{"formula": "orthorhombic titanium orthosilicate", "sg": "Cmmm", "case": "20 GPa", "xc": "DFT-PBEsol", "remark": "without LO-TO splitting", "highest phonon wavenumber at q = 0 (without LO–TO splitting) [cm⁻¹]": 934}
{"formula": "Sc3AuO6", "sg": "P-1", "xc": "DFT-PBEsol", "directionally averaged hole effective mass (harmonic mean) [m0]": 1.687, "Voigt–Reuss–Hill shear modulus [GPa]": 76.73, "E_Hill [GPa]": 201.2, "Poisson's ratio from the Hill-averaged bulk and shear moduli": 0.311, "longitudinal wave velocity of the polycrystalline aggregate [km s⁻¹]": 6.670, "shear sound speed (polycrystalline) [km s⁻¹]": 3.494}